Simulation summary

Cd2MgS3 (P3m1), (11-20) surface, 4.1 Å film | DFT-PBEsol | mean nearest-neighbour distance 2.409 Å | film thickness t from the outermost nuclear positions 2.471 Å | minimum nearest-neighbour distance 2.366 Å
Al6As5P (P31m), (10-10) surface, 18.1 Å film | hybrid DFT (HSE06) | electron affinity (EA) 3.6 eV
Al₄InSb₅ (P1, no. 1), neutral aluminum vacancy (site 3 of 4), supercell of 30 atoms | DFT (r2SCAN) | maximum spin magnetic moment on a single atom 0.120 μ_B
Zn₄MgS₄Se(112̄0) surface (R3m, no. 160), 5.8 Å slab | DFT (r2SCAN) | electron affinity (EA) 3.2 eV